Compound, System, Theory, Remark, Result
isolated-molecule (gas-phase) reaction Zr(N(CH₃)₂)4 + CH₃OH → Zr(N(CH₃)₂)3(CH₃O) + HN(CH₃)₂, -, PBE0-D3(BJ)//ωB97X-D3(BJ), the same calculation in ωB97M-V missed its lab check on activation energies, singlet TS enthalpy relative to isolated reactants (T = 298 K) -41.0 kJ/mol
supported Mg cluster of 6 atoms on α-SiO₂(101) (cristobalite) with 4.9 single SiOH/nm², minimum-energy surface-parallel geometry, r2SCAN+rVV10, the flat form isn't level, "minimum Mg-Mg interatomic distance in the cluster 2.91 Å; distance to the nearest surface O atom 2.14 Å; Hirshfeld-partitioned net spin moment on the supported cluster 0.0 μB; adhesion energy of the cluster to the support, without cluster relaxation energy (positive = attractive) 1.47 eV"